With DFT-r2SCAN, we obtain for Ba2Sr4MgIn (P4mm) a lattice constant a of 4.232 angstrom, a lattice constant c of 10.74 angstrom, a ρ of 3.298 g cm⁻³, a mean NN distance of 3.750 angstrom, an average distance between Mg and its 8 nearest neighbours of 3.621 angstrom and an average distance between In and its 8 nearest neighbours of 3.622 angstrom.

Calculations on Re substituting for Ge (6-fold site) in gamma-Ge3N4 (Fd-3m) (1 in 12) with DFT-HSE06 (remark: doubtful: it includes the strain energy of another functional's geometry) yield a substitution energy of 1.34 eV.

With DFT-r2SCAN, we obtain for a neutral Al-on-In antisite defect (site 2 of 2) in Al3As6BIn2 (Cm) (36-atom cell) a mean outward NN displacement Δr around the defect of -0.132 angstrom and a displacement d_max of the most displaced host atom of 0.155 angstrom.

With PET-OMat-S (machine-learned potential), we obtain for Ge replacing Si in L21 Co2MnSi (1 in 8) a substitution energy of 0.79 eV.

Calculations on Ni substituting for Co in Mn2CoIn (F-43m) (1 in 8) with N12 (remark: doubtful: it includes the strain energy of another functional's geometry) yield a substitution energy of -0.24 eV.

With SevenNet-0 (machine-learned potential), we obtain for a neutral vacancy on the Al sublattice (2-fold site) in Al3Co (P42/mnm) (32-atom cell, Al-rich) a formation enthalpy of 0.83 eV.

Calculations on In replacing Cu in chalcopyrite BCuS2 (1 in 10) with DFT-PBEsol yield a substitution energy of 3.30 eV.

Calculations on the (110) surface of tetragonal CuZr2 (9.0 Å film) with DFT-PBEsol yield a specific surface energy of 1.93 J m⁻².

With DFT-PBEsol, we obtain for a neutral vacancy on the Cr sublattice in Co2CrZn2 (I4/mmm) (25-atom cell) a D(E) averaged from about 0.4 eV below to about 0.4 eV above EF of 0.848 states/eV per atom.

With AM05, we obtain for BaLa3 (R-3m) a computed band gap Eg of 0.00 eV.

Calculations on a neutral N interstitial in ZrFe10Si2 (C2/m) (26-atom cell) with r²SCAN+rVV10 yield a D(E) averaged from about 0.4 eV below to about 0.4 eV above EF of 0.540 states/eV per atom, a spin polarization around the Fermi energy of -15.21 %, a total spin moment per cell of 46.73 Bohr magnetons and a largest on-site spin moment of 2.830 Bohr magnetons.

With DFT-r2SCAN, we obtain for the (10-10) surface of CoLaZn (P-62m) (6.1 Å film) (remark: doubtful) a D(E) averaged from about 0.2 eV below to about 0.2 eV above EF of 0.673 states/eV per atom.

Calculations on BiLaSe4Tl2 (P2/m) with DFT-PBEsol yield a bulk elastic modulus of 41 GPa.

Calculations on the (100) surface of PdRh3 (I4/mmm) (5.7 Å film) with DFT-PBEsol yield a D(E) averaged from about 0.2 eV below to about 0.2 eV above EF of 1.645 states/eV per atom.

Calculations on Pb replacing Pt in Pt2Sn3 (P63/mmc) (6.25% Pb) with DFT-HSE06 yield a D(E) averaged from about 0.4 eV below to about 0.4 eV above EF of 0.272 states/eV per atom.

Calculations on Cu10Sn3 (P63/m) with MS0 (remark: doubtful: it includes the strain energy of another functional's geometry) yield an E_f of -0.03 eV per atom.